Within optB86b-vdW, Au3Sn6BiSb2 (space group C2/m, #12) is found to have an average DOS within approximately ±0.4 eV of the Fermi level of 0.477 states/eV per atom. Ca2NiRh (space group Immm, #71) was studied in HSE06, where its average DOS within approximately ±0.4 eV of the Fermi level equals 0.321 states/eV per atom and its maximum zone-centre phonon frequency ω_max of the modelled cell equals 241.1 cm-1. Within LDA, Fe6Co2NiSi3 (space group Imm2, #44) is found to have an average DOS within approximately ±0.4 eV of the Fermi level of 0.740 states/eV per atom, a spin polarization P close to the Fermi level of -22.21 % and a largest atomic spin magnetic moment of 2.595 μB. Within vdW-DF3-opt2, Ga4AsBi3 (space group I-42m, #121) is found to have an average DOS within approximately ±0.4 eV of the Fermi level of 0.117 states/eV per atom.